We ran RPBE//rev-vdW-DF2 on the reaction CuO(iPr-amd)* → CuO* + iPr-amd* on Cu(111) (iPr-amd: N,N'-diisopropylacetamidinate) (remark: this method puts whole depositions too far uphill) and found that its reaction energy E_rxn, non-interacting separate adsorbates is 0.79 eV. When an O atom (neighbours Ga at 1.81 Å (which has 4 O), Ga at 1.84 Å (4 O), Zn at 2.11 Å (4 O); 3.52 Å from the defect) at an O vacancy (charge +2; the missing O was bonded to 2 Ga and 1 Zn; nearest metals Zn at 2.5 Å, Ga at 2.9 Å, Ga at 2.9 Å, Zn at 2.9 Å and Ga at 3.1 Å) in Ga-Zn-O in the amorphous phase (Ga:Zn at. ratio 1:1) is calculated with LAK ΔSCF on r2SCAN geometries (remark: not checked against measurements; a learned potential made the glass; includes a lasting rearrangement of the glass; without the cell's charged background, about 0.2 eV higher per unit of positive charge), the O 1s core-level binding energy shift relative to the O average in the defect-free film is -0.42 eV.